crystal, system, functional, remark, result
amorphous SiO2 surface at a coverage of 4.1 OH per nm², "C atom (in C12H34N4Zr; bonded to 3 H and N; one of 4 alike) of reacted Zr(NEtMe)4 (turned into C12H34N4Zr (with H2 from the slab, on O)), coverage = 0.69/nm2", HSE06 ΔSCF on r2SCAN+rVV10 geometries, "not checked against measurements; one small patch, and a learned potential made the glass; the surface is metastable, as it has a lower form; other products may be lower", "core-level C 1s binding-energy shift (relative to C bonded to 3 H and N in gaseous Zr(NEtMe)4, a mean over 4 such atoms) 0.74 eV"
"hydroxylated monoclinic HfO2(-111), with 2.3 terminal OH and 2.3 bridging OH per nm²", "C atom (bonded to 3 H, N and Hf) of intact adsorbed Hf(NEtMe)4, coverage 0.76 per nm²", PBEsol ΔSCF on r2SCAN+rVV10 geometries, not checked against measurements, "core-level C 1s binding-energy shift (relative to C bonded to 3 H and N in gaseous Hf(NEtMe)4, a mean over 4 such atoms) -0.82 eV"
Ir(111) surface with a 1/4 ML (2×2) oxygen overlayer in fcc hollow sites, "C atom (in C3CoNO4; bonded to O, and to O and Ir of the surface) of reacted Co(CO)3(NO) (split into C2CoNO3 (on Ir) and CO (on Ir and O)), coverage = 0.98/nm2", PBEsol ΔSCF on r2SCAN+rVV10 geometries, not checked against measurements; other products may be lower, "core-level C 1s binding-energy shift (relative to C bonded to O and Co in gaseous Co(CO)3(NO), after adding the adsorbate-free surface's work function) -1.51 eV"
clean α-Al2O3(0001) surface, "C atom (bonded to 2 H and 2 F) of intact adsorbed CH2F2, coverage = 0.73/nm2", r2SCAN ΔSCF on r2SCAN+rVV10 geometries, "not checked against measurements; less sure, as electrons probably drifted into a level that the hole pulls down", core-level C 1s binding-energy shift (relative to C bonded to 2 H and 2 F in gaseous CH2F2) -0.76 eV; final-state (screening) part of the C 1s shift (relative to C bonded to 2 H and 2 F in gaseous CH2F2) -1.59 eV
bare Cu(100) slab, "C atom (bonded to 3 H and C; one of 2 alike) of intact adsorbed Ru(EtCp)2, coverage = 0.99/nm2", PBEsol ΔSCF on r2SCAN+rVV10 geometries, "not checked against measurements; partly dissociated, with a bond stretched by over 18%", "core-level C 1s binding-energy shift (relative to C bonded to 3 H and C in gaseous Ru(EtCp)2, after adding the adsorbate-free surface's work function) -0.52 eV"
bare Ru(0001) slab, "C atom (bonded to H, 2 C and Ru; one of 5 alike) of intact adsorbed Ru(EtCp)2, coverage = 0.99/nm2", RPBE ΔSCF on r2SCAN+rVV10 geometries, "not checked against measurements; at best metastable, as a reacted form is lower; the hole is probably overscreened in this small cell; a charge-transfer final state, so the main line may lie higher", "core-level C 1s binding-energy shift (relative to C bonded to H, 2 C and Ru in gaseous Ru(EtCp)2, a mean over 5 such atoms, after adding the adsorbate-free surface's work function) 0.35 eV"
clean wurtzite ZnO(10-10), "C atom (in C5HF6O2; bonded to O and 2 C; one of 2 alike) of reacted hexafluoroacetylacetone (enol) (split into C5HF6O2 (on Zn) and H (on O)), coverage = 0.75/nm2", PBEsol ΔSCF on r2SCAN+rVV10 geometries, "not checked against measurements; other products may be lower; less sure, as electrons probably drifted into a level that the hole pulls down", "core-level C 1s binding-energy shift (relative to C bonded to O and 2 C in gaseous Hhfac, a mean over 2 such atoms) -2.02 eV"
pristine β-Si3N4(0001), "C atom (in C11H22HfN3; bonded to H, 2 C and Hf; one of 4 alike) of reacted HfCp(NMe2)3 (split into C11H22HfN3 (on N and Si) and H (on N)), coverage = 0.67/nm2", PBEsol ΔSCF on r2SCAN+rVV10 geometries, "not checked against measurements; the surface is metastable, as it has a lower form; other products may be lower", "core-level C 1s binding-energy shift (relative to C bonded to H, 2 C and Hf in gaseous HfCp(NMe2)3) 0.35 eV"
pristine β-Ga2O3(010), "C atom (bonded to H, N and C; one of 2 alike) of intact adsorbed pyridine, coverage = 0.73/nm2", HSE06 ΔSCF on r2SCAN+rVV10 geometries, "not checked against measurements; the surface is metastable, as it has a lower form", "core-level C 1s binding-energy shift (relative to C bonded to H, N and C in gaseous pyridine) 0.87 eV"
F-terminated Si(100)-(2×1) (one F per dimer atom), "C atom (in C5H5N; bonded to H and 2 C; one of 3 alike) of reacted pyridine (inserted into a surface Si-Si bond), coverage = 0.85/nm2", PBEsol ΔSCF on r2SCAN+rVV10 geometries, not checked against measurements; other products may be lower, "core-level C 1s binding-energy shift (relative to C bonded to H and 2 C in gaseous pyridine, a mean over 3 such atoms) -0.73 eV"